Computed values

Crystal, Space group, Case, Method, Remark, Result
CoNi4Pd (11-20), P3m1, 3.8 Å thick film, PBEsol, -, average distance from each atom to its closest neighbor 2.343 Å; z_max − z_min of the slab's atomic positions 2.792 Å; smallest interatomic separation 2.193 Å
Co3Ir4Ru (110), P4/mmm, 9.3 Å thick film, r²SCAN, doubtful, average distance from each atom to its closest neighbor 2.561 Å; z_max − z_min of the slab's atomic positions 7.557 Å; smallest interatomic separation 2.536 Å
SSe7Sn3V, Pm, "two-dimensional (2D) nanosheet, 2-layer slab", r2SCAN+D3(BJ), -, average distance from each atom to its closest neighbor 2.593 Å; geometric thickness (center to center of the outermost atoms) 9.448 Å; average interlayer distance d 6.148 Å
NbW2Mo, Fm-3m, "(110) surface, 9.0 Å film", r²SCAN, -, average distance from each atom to its closest neighbor 2.686 Å; z_max − z_min of the slab's atomic positions 6.844 Å; smallest interatomic separation 2.669 Å
AuNb8 (110), I4/mmm, 6.8 Å thick film, r²SCAN, -, average distance from each atom to its closest neighbor 2.786 Å; z_max − z_min of the slab's atomic positions 4.621 Å; smallest interatomic separation 2.765 Å
CuMo (110), P4/mmm, 9.0 Å thick film, r²SCAN, -, average distance from each atom to its closest neighbor 2.509 Å; z_max − z_min of the slab's atomic positions 7.104 Å; smallest interatomic separation 2.470 Å
HfMgSc2 (10-10), R-3m, 5.5 Å thick film, r²SCAN, -, average distance from each atom to its closest neighbor 3.010 Å; z_max − z_min of the slab's atomic positions 5.524 Å; smallest interatomic separation 2.886 Å
Te2V3, I4/mmm, "two-dimensional (2D) nanosheet, 2-layer slab", r2SCAN+D3(BJ), -, average distance from each atom to its closest neighbor 2.660 Å; geometric thickness (center to center of the outermost atoms) 14.45 Å; average interlayer distance d 8.861 Å
Tl2ZrBr6, R-3, "sheet, 1 layer", r2SCAN+rVV10, -, average distance from each atom to its closest neighbor 2.779 Å; geometric thickness (center to center of the outermost atoms) 3.037 Å; unit-cell parameter a 7.464 Å
EuO4V, -, "(001) thin film, around 11 angstroms thick, outermost oxygen swapped out for sulfur", PBEsol, -, average distance from each atom to its closest neighbor 1.906 Å; geometric thickness (center to center of the outermost atoms) 11.68 Å; substituent–host nearest-neighbor distance in the film 2.230 Å
Ga2SSi (110), I-42d, 7.8 Å thick film, HSE06, -, average distance from each atom to its closest neighbor 2.364 Å; z_max − z_min of the slab's atomic positions 7.085 Å; smallest interatomic separation 2.333 Å
Fe2Pt, I41/amd, "(001) surface, 5.6 Å film", PBEsol, -, average distance from each atom to its closest neighbor 2.536 Å; z_max − z_min of the slab's atomic positions 3.636 Å; smallest interatomic separation 2.510 Å
KAcSeTe, R3m, "(11-20) surface, 4.6 Å film", HSE06, -, average distance from each atom to its closest neighbor 3.054 Å; z_max − z_min of the slab's atomic positions 2.834 Å; smallest interatomic separation 2.901 Å
Pb2SeTe (100), Pmmn, 13.3 Å thick film, HSE06, -, average distance from each atom to its closest neighbor 2.927 Å; z_max − z_min of the slab's atomic positions 11.57 Å; smallest interatomic separation 2.850 Å
CaO4W (100), I41/amd, 7.4 Å thick film, HSE06, -, average distance from each atom to its closest neighbor 1.859 Å; z_max − z_min of the slab's atomic positions 6.317 Å; smallest interatomic separation 1.739 Å
Fr2KYBr6, Fm-3m, "(110) surface, 8.2 Å film", HSE06, -, average distance from each atom to its closest neighbor 3.014 Å; z_max − z_min of the slab's atomic positions 7.288 Å; smallest interatomic separation 2.717 Å
CuHf2Pd (110), P4/mmm, 9.2 Å thick film, r²SCAN, -, average distance from each atom to its closest neighbor 2.706 Å; z_max − z_min of the slab's atomic positions 7.045 Å; smallest interatomic separation 2.660 Å
As3Ga5NP (010), Cm, 7.6 Å thick film, HSE06, -, average distance from each atom to its closest neighbor 2.197 Å; z_max − z_min of the slab's atomic positions 6.535 Å; smallest interatomic separation 1.870 Å
Sr8N4O, F-43m, "(001) surface, 10.8 Å film", r²SCAN, -, average distance from each atom to its closest neighbor 2.510 Å; z_max − z_min of the slab's atomic positions 8.184 Å; smallest interatomic separation 2.421 Å
As2CoO6 (11-20), P-31m, 7.2 Å thick film, HSE06, not the ground state, average distance from each atom to its closest neighbor 1.784 Å; z_max − z_min of the slab's atomic positions 6.747 Å; smallest interatomic separation 1.683 Å
GeSiO4, Pc, "(010) surface, 21.2 Å film", r²SCAN, -, average distance from each atom to its closest neighbor 1.646 Å; z_max − z_min of the slab's atomic positions 20.67 Å; smallest interatomic separation 1.609 Å
TaRh2, Cmcm, "(001) surface, 7.8 Å film", r²SCAN, -, average distance from each atom to its closest neighbor 2.626 Å; z_max − z_min of the slab's atomic positions 5.868 Å; smallest interatomic separation 2.577 Å
MoV3 (010), Cmcm, 16.8 Å thick film, r²SCAN, -, average distance from each atom to its closest neighbor 2.523 Å; z_max − z_min of the slab's atomic positions 14.81 Å; smallest interatomic separation 2.453 Å
Al4AuSc5 (110), P4/mmm, 7.1 Å thick film, r²SCAN, -, average distance from each atom to its closest neighbor 2.885 Å; z_max − z_min of the slab's atomic positions 5.061 Å; smallest interatomic separation 2.756 Å